r²SCAN predicts that In3Pu (Pm-3m) has a computed energy band gap of 0.00 eV.
DD-r2SCANH with spin-orbit coupling gives AlZnAsS (R3m) a computed energy band gap of 2.57 eV.